Computed values

- rhombohedral NiCo3Cr8S16 (No. 160): r²SCAN volume 17.3 Å³ per atom